Simulation summary

Within transition-state theory on ωB97M-V//r²SCAN+rVV10, H2 adsorbed on a full inhibitor layer of methanesulfonic acid (bound by MeSO3H + OH* → CH3SO3* + H2O; 0.7 per nm²) on methylated amorphous SiO2 (a model of SiOCH), with 2.8 Si-CH3 and 1.4 OH per nm² (1.45 nm² cell) (remark: r2SCAN+rVV10 missed its lab check on layers' densities and losses; one patch of a glass that a learned potential made; the slab may have a lower form) is found to have an E_a(molecular desorption, 250 °C) in the Arrhenius rate law of 0.00 eV, a log10[k_des,mol (s⁻¹)] at 150 °C of 11.9, a log10[k_des,mol (s⁻¹)] at 250 °C of 12.0, a log10[k_des,mol (s⁻¹)] at 350 °C of 11.9 and a log10[k_des,mol (s⁻¹)] at 450 °C of 11.9.
Within transition-state theory on HSE06-D3(BJ)//r²SCAN+rVV10, MoCl5 adsorbed on a full inhibitor layer of CF3COOH (bound by CF3COOH + NH2* → C2O2F3* + NH3; 3.4 per nm²), less one molecule per cell, on amorphous Si3N4 film surface with NH2 and NH site densities of 4.3 and 4.3 nm⁻², respectively (in-plane cell area 1.16 nm²) (remark: not checked against measurements; one patch of a glass that a learned potential made; the slab has a lower form; with estimated vibrations) is found to have an E_a(molecular desorption, 400 °C) in the Arrhenius rate law of 1.13 eV, a log10[k_des,mol (s⁻¹)] at 250 °C of 7.1, a log10[k_des,mol (s⁻¹)] at 400 °C of 9.6 and a log10[k_des,mol (s⁻¹)] at 550 °C of 11.1.
Within transition-state theory on optB88-vdW//r²SCAN+rVV10, HfCl4 adsorbed on a full inhibitor layer of pyrrole (bound by pyrrole + OH* → C4H4N* + H2O; 3.3 per nm²), less one molecule per cell, on a-HfO2 with a surface OH coverage of 6.7 per nm² (in-plane cell area 1.19 nm²) (remark: not checked against measurements; one patch of a glass that a learned potential made; with estimated vibrations) is found to have an E_a(molecular desorption, 250 °C) in the Arrhenius rate law of 2.13 eV, a log10[k_des,mol (s⁻¹)] at 150 °C of -8.0, a log10[k_des,mol (s⁻¹)] at 250 °C of -3.2 and a log10[k_des,mol (s⁻¹)] at 350 °C of 0.1.
Tetrakis(dimethylamido)hafnium adsorbed on a full inhibitor layer of N,N-dimethylaniline (bound by PhNMe2 → C8H10N* + ½ H2; 1.9 per nm²), less one molecule per cell, on Ru (0001), bare (in-plane cell area 1.57 nm²) was studied in transition-state theory on r²SCAN+rVV10 (remark: not checked against measurements; with estimated vibrations), where its E_a(molecular desorption, 250 °C) in the Arrhenius rate law equals 2.58 eV, its log10 of the prefactor of molecular desorption in s⁻¹ at 250 °C equals 23.6, its log10[k_des,mol (s⁻¹)] at 150 °C equals -7.2, its log10[k_des,mol (s⁻¹)] at 250 °C equals -1.3 and its log10[k_des,mol (s⁻¹)] at 350 °C equals 2.7.
Mo(CO)6 adsorbed on a full inhibitor layer of iodoethane (bound by EtI + H* → C2H5* + HI; 4.5 per nm²) on a-Al2O3 with a surface OH coverage of 7.2 per nm² (in-plane cell area 1.11 nm²) was studied in transition-state theory on HSE06-D3(BJ)//r²SCAN+rVV10 (remark: not checked against measurements; one patch of a glass that a learned potential made; the slab has a lower form; with estimated vibrations), where its E_a(molecular desorption, 250 °C) in the Arrhenius rate law equals 0.55 eV, its log10[k_des,mol (s⁻¹)] at 150 °C equals 9.8, its log10[k_des,mol (s⁻¹)] at 250 °C equals 11.1 and its log10[k_des,mol (s⁻¹)] at 350 °C equals 12.0.
Within transition-state theory on optB88-vdW//r²SCAN+rVV10, RuO4 adsorbed on a full inhibitor layer of HCOOH (bound by HCOOH → CHO2* + ½ H2; 5.6 per nm²) on TiN (100), bare (in-plane cell area 1.78 nm²) (remark: not checked against measurements; its electronic state is in doubt; the adsorbed precursor is ionized, so this holds only at about one per cell; with estimated vibrations) is found to have an E_a(molecular desorption, 250 °C) in the Arrhenius rate law of 0.78 eV, a log10[k_des,mol (s⁻¹)] at 150 °C of 6.1, a log10[k_des,mol (s⁻¹)] at 250 °C of 7.9 and a log10[k_des,mol (s⁻¹)] at 350 °C of 9.1.
Within transition-state theory on rev-vdW-DF2//r²SCAN+rVV10, tetrakis(dimethylamido)molybdenum adsorbed on a full inhibitor layer of acetic acid (bound by AcOH → C2H3O* + O* + ½ H2; 3.9 per nm²), less one molecule per cell, on Mo (110), bare (in-plane cell area 1.54 nm²) (remark: not checked against measurements; each molecule is taken to wait as the bound ion; its electronic state is in doubt; the adsorbed precursor is ionized, so this holds only at about one per cell; with estimated vibrations) is found to have an E_a(molecular desorption, 250 °C) in the Arrhenius rate law of 1.33 eV, a log10[k_des,mol (s⁻¹)] at 150 °C of 2.8, a log10[k_des,mol (s⁻¹)] at 250 °C of 5.8 and a log10[k_des,mol (s⁻¹)] at 350 °C of 7.9.
MoOCl4 adsorbed on a full inhibitor layer of pyridine (bound by pyridine → C5H4N* + ½ H2; 4.7 per nm²), less one molecule per cell, on W (110), bare (in-plane cell area 1.48 nm²) was studied in transition-state theory on r²SCAN+rVV10 (remark: not checked against measurements; the inhibitors move aside, over an unknown barrier; with estimated vibrations), where its E_a(molecular desorption, 400 °C) in the Arrhenius rate law equals 3.37 eV, its log10 of the prefactor of molecular desorption in s⁻¹ at 400 °C equals 18.0, its log10[k_des,mol (s⁻¹)] at 250 °C equals -14.6, its log10[k_des,mol (s⁻¹)] at 400 °C equals -7.3 and its log10[k_des,mol (s⁻¹)] at 550 °C equals -2.7.